Computed values

formula  symmetry  case  theory  remark  result
KAlSeTe  I212121  -  DFT (r2SCAN)  -  ε(0) 9
rhombohedral ordered W₀.₅Mo₀.₅O₃  R3m, no. 160  -  mBEEF  -  calculated smallest valence-to-conduction band gap at the same k-point 2.513 eV
monoclinic ordered Na₁.₇₅Li₀.₂₅S  Pm, no. 6  -  MACE-MPA-0+D3(BJ) (machine-learned potential)  -  vt (polycrystal) 2.996 km/s; Debye temperature from elastic constants 369.2 K
Ti2Mo2GeSi  P4mm  -  hybrid DFT (HSE06)  -  calculated band gap 0.0 eV
tetragonal Al₂SnTe  I4̄2d, no. 122  -  DFT (PBEsol)  doubtful  average high-frequency dielectric constant 13.67; mean long-wavelength refractive index 3.697
V4InSnC2  P-6m2  -  DFT (r2SCAN)  -  wavenumber of the lowest-lying optical phonon at the Brillouin zone centre (negative if imaginary) 72.04 1/cm
thortveitite-type Sc₂Si₂O₇  -  at 6 GPa  DD-RSH-CAM  -  calculated smallest valence-to-conduction band gap at the same k-point 8.839 eV
tetragonal Sc₃NiCu₂  P4/mmm, no. 123  on the lattice of Sc3NiZn2  AM05  -  DOS within ~0.2 eV of EF 0.777 states/eV per atom